Simulation summary

r2SCAN+rVV10 predicts that CsRhUS3 in #63 has a density of states at the Fermi energy of 0.37 per eV per atom.
DFT (r2SCAN) gives ScMg2Ag2 in #65 a density of states at the Fermi energy of 0.47 per eV per atom.
DFT (r2SCAN) predicts that CaPd2As in #62 has a density of states at the Fermi energy of 0.40 per eV per atom.
DFT (r2SCAN) gives Ca2YPtO6 in #14 a density of states at the Fermi energy of 0.44 per eV per atom.
DFT (r2SCAN) gives Sr2Ir3CuSb4 in #115 a density of states at the Fermi energy of 0.46 per eV per atom.
DFT (r2SCAN) predicts that Zr2FeRu in #123 has a density of states at the Fermi energy of 0.36 per eV per atom.
DFT (r2SCAN) gives Sc2ZrRh4Zn in R-3m a density of states at the Fermi energy of 0.26 per eV per atom.
DFT (r2SCAN) gives Sr5Si3 in #140 a density of states at the Fermi energy of 0.30 per eV per atom.
DFT (r2SCAN) gives Ba2PdO4 in #139 a density of states at the Fermi energy of 0.53 per eV per atom.
DFT (r2SCAN) gives Sr4InSn3 in Pmm2 a density of states at the Fermi energy of 0.26 per eV per atom.
DFT (r2SCAN) gives Rh5In6 in #71 a density of states at the Fermi energy of 0.39 per eV per atom.
DFT (r2SCAN) gives L10-ordered FeAu a density of states at the Fermi energy of 0.53 per eV per atom.